Computed values

Formula & Symmetry & System & Functional & Remark & Result \\
\hline
amorphous WO3 with 4.1 OH per nm² (a model of tungsten's native oxide) & - & reaction Mo(C6H6)2 → Mo(C6H6)* + C6H6, 1.46 nm² cell, gas at 10 Pa & transition-state theory on r2SCAN+rVV10 & this method missed its lab check on sticking probabilities; a lower path may exist; a structure isn't fully relaxed; an electron probably moves on adsorption; an upper limit; from a constrained structure, not a true saddle; may be too low, as electrons probably enter the slab's coarsely sampled conduction band; one patch of a glass that a learned potential made; the adsorbed molecule is an ion; with estimated vibrations & log10 of net reaction events per site per second at 150 °C, disregarding competing reactions -2.2; log10 of net reaction events per site per second at 250 °C, disregarding competing reactions 0.4; log10 of net reaction events per site per second at 350 °C, disregarding competing reactions 0.9; log10 of net reaction events per site per second at 450 °C, disregarding competing reactions 0.8 \\
beta-Si3N4 & P63/m & interstitial Au, net spin 0 μB at charge +1 and 1 μB at charge 0 & DD-r2SCAN & - & mass-weighted atomic displacement between the relaxed +1 and 0 charge states 1.35 amu^½ Å; largest shift in atomic position between the relaxed +1 and 0 charge states 0.17 Å \\
vacancy-compensated Sr-doped Pca2₁ Hf₀.₅Zr₀.₅O₂, Sr on 3.12% of cation sites and vacancies on 1.56% of O sites & - & (001) film, biaxial strain ε = -1%, one quasi-random cation arrangement in a Zr₁₆Hf₁₅SrO₆₃ cell & r2SCAN+rVV10 & - & volume per cation 33.31 Å^3; average polar distortion amplitude per anion, measured from the fluorite positions 0.289 Å; average in-plane stress (positive = tensile, negative = compressive) -4.6 GPa \\
surface reaction SiCl₂I* → SiCl₂* + I* on the Si-terminated IrSi(011) surface (axes b < a < c) & - & - & rev-vdW-DF2 & - & Si-I bond length in the transition state (breaking bond) 2.91 Å; TS imaginary mode frequency with a frozen slab (absolute value) 47 1/cm; net charge on the adsorbate at the saddle point (Bader partitioning) 0.04 e; zero-point energy correction to the forward activation energy -0.01 eV \\
an extra Sr atom in organosilicate glass (SiCOH) with one methyl group to each Si & - & charge +2, Fermi level at mid-gap, mean over cells' lowest sites & r2SCAN+rVV10 on r2SCAN geometries & not checked against measurements; the glass is a bond-switching model & solution energy relative to bulk Sr -1.18 eV; solution energy relative to a free strontium atom -3.15 eV \\
aqueous [Cd(C4H4O6)(H2O)5] & - & capped trigonal prismatic, singlet, ligand bound by 1 alcohol OH and 1 carboxyl O, protonated at alcohol O and coordinated alcohol O; ligand, in any protonation state: L-tartrate & ωB97M-V/SMD//B3LYP-D4 with no outer waters & - & HOMO level -9.775 eV; lowest virtual orbital energy εL (possibly a diffuse state) 0.422 eV; solvation free energy (continuum model) -345.7 kJ/mol; net dipole moment 26.69 D \\
gaseous CoCl2 & - & name: cobalt dichloride & binary-encounter-Bethe (BEB) theory on Hartree-Fock orbitals with an ωB97M-V threshold & not checked against measurements; Hartree-Fock's electronic state may differ from DFT's & maximum total electron ionization cross section σ_max 9.03 Å²; electron energy at the peak of the ionisation cross section 74 eV \\
amorphous ternary oxide containing indium and gallium in a mole ratio of 2 to 1 & - & In atom (bonded to 6 O; to 5 O without the defect; 3.30 Å from the defect) at interstitial H (charge -1; as H on metal; nearest metals In at 1.9 Å, In at 1.9 Å, In at 2.8 Å, In at 3.0 Å and In at 3.3 Å) & HSE06 on r2SCAN geometries & such values missed their lab check, which had only other elements; a learned potential made the glass; usually not the lowest form at this charge; includes a lasting rearrangement of the glass & nuclear quadrupole interaction constant C_Q(¹¹⁵In) -186 MHz \\